Simulation summary

Co(0001) (clean surface), reaction Ru(tmm)(CO)3 → Ru(tmm)(CO)2* + CO* (Ru(tmm)(CO)3 = tricarbonyl(trimethylenemethane)ruthenium) at a full inhibitor layer of ethanol (bound by EtOH → C2H5O* + ½ H2; 5.4 per nm²), 1.47 nm² cell, gas at 10 Pa
functional: transition-state theory on rev-vdW-DF2//r2SCAN+rVV10
remark: not checked against measurements; from a constrained structure, not a true saddle; the inhibitors move aside, over an unknown barrier; the top may be a constrained point on the way into the layer; with estimated vibrations
log10 of the forward rate constant from the adsorbed state (s⁻¹) at 250 °C: -3.9

monoclinic hafnium oxide [P2₁/c], complex of interstitial nitrogen and interstitial hydrogen, net spin 0 μB at charge 0 and 1 μB at charge -1
functional: r2SCAN meta-GGA
remark: one charge is never the lowest (negative U); this method missed its lab check
(−1/0) acceptor level above the valence band: 2.89 eV
(−1/0) acceptor level below the conduction band: 1.70 eV

Cl₂ adsorbed on the clean β-Ga₂O₃(010) surface, coverage 0.73 per nm², reacted: split into Cl (on O) and Cl (on Ga), 1 Cl-Cl bond opened
functional: HSE06-D3//r2SCAN+rVV10
remark: not checked against measurements; the surface is metastable, as it has a lower form; other products may be lower
energy change on reactive adsorption of the gas-phase molecule (negative if exothermic): -1.94 eV

the gas-phase dissociation AuMe(N2) → Au(N2) + CH3
functional: ωB97M-V//ωB97X-D3(BJ)
remark: not checked against measurements; a ligand is only loosely held, with no true bond
bond cleavage energy at 0 K: 3.09 eV

rhombohedral barium titanate [R3m], boron substituting for oxygen, in the growth that favours it most, with chemical potentials relative to the elements of -0.75 eV for B and -4.62 eV for O
functional: r2SCAN with HSE06 band edges
remark: an unsure finite-size correction; not checked against measurements
energy of formation for net charge +5 with the electron chemical potential at the VBM: -13.05 eV
defect formation energy with EF halfway between the VBM and CBM: -3.15 eV

H-covered AlN(0001), reaction Ga(CH3)3(g) + H* → Ga(CH3)2* + CH4(g) (exchange with a surface group; the molecule's C atom bonds to the surface group's H atom, and the rest of the molecule stays on the surface) at a surface Al atom, H on three top atoms in four, 1.00 nm² cell
functional: r2SCAN+rVV10
remark: other bonds change too
net charge of the reacting Al atom from Bader analysis of the transition state: 2.16 e
net charge of the reacting H atom from Bader analysis of the transition state: -0.23 e
net charge of the reacting Ga atom from Bader analysis of the transition state: 1.36 e
net charge of the reacting C atom from Bader analysis of the transition state: -0.37 e

InGaZnO₄ quenched into the amorphous state at 270 K ps⁻¹, O atom (bonded to 3 In and 1 Zn; 3.17 Å from the defect) at interstitial H (charge +1; as a hydroxyl; nearest metals Ga at 2.5 Å, Ga at 2.6 Å, Ga at 2.7 Å, In at 2.8 Å and Zn at 2.8 Å)
functional: LAK on r2SCAN geometries
remark: such values missed their lab check; a learned potential made the glass
¹⁷O NMR quadrupolar coupling parameter C_Q: -3.27 MHz

GaAs [F-43m], under a constant hydrostatic pressure of 8 GPa, in tension along [111], other stresses relaxed, stress and strain counted from the hydrostatic state
functional: r2SCAN meta-GGA
lateral strain in the [11̄0] direction at 1% elongation: -0.2 %
lateral strain in the [11̄0] direction at 2.5% elongation: -0.6 %
lateral strain in the [11̄0] direction at 5% elongation: -1.1 %
lateral strain in the [11̄0] direction at 7.5% elongation: -1.5 %
lateral strain in the [11̄0] direction at 10% elongation: -1.9 %
lateral strain in the [11̄0] direction at 12.5% elongation: -2.2 %

single As-for-Ti substitution 4.7 Å under the terminating Si plane of C54 TiSi₂(111), axes a < b < c
functional: rev-vdW-DF2
remark: the clean surface is partly reconstructed
vertical offset of As above the highest atoms of the clean substrate: -4.95 Å
deviation of the arsenic atom from the regular lattice position: 0.46 Å
As–Si nearest-neighbour distance: 2.37 Å
As–Ti nearest-neighbour distance: 2.86 Å
Bader charge on As: -0.52 e
largest host-lattice atomic displacement u_max: 0.27 Å

isolated MgO(110) slab of 10 cation planes built from the B1 (Fm-3m) phase, bare
functional: one-shot HSE06 on r2SCAN+rVV10 orbitals and geometries
remark: not checked against measurements
surface energy (mean of both faces): 2.41 J/m^2
energy relative to the bulk rock salt (Fm-3m) phase: 372.9 meV per cation

neutral Cl atom interacting with a neutral As atom in vacuum, lowest electronic state found, spin-unrestricted
functional: scalar-relativistic Hartree-Fock
remark: unlike r2SCAN's
net number of unpaired electrons at 0.4 Å: 4

supported Mo cluster (6 atoms) on clean TiO₂(110) in the rutile structure, lowest heaped or upright form
functional: r2SCAN+rVV10
remark: depends on the slab's thickness
smallest Mo-Mo separation within the cluster: 2.35 Å
shortest distance to a surface O atom: 2.10 Å
Bader net charge on the supported cluster (positive = electron-deficient): 2.45 e
Hirshfeld net spin population N↑ − N↓ of the cluster: 0.0 μ_B
adhesion energy of the cluster to the support, without cluster relaxation energy (positive = attractive): 10.57 eV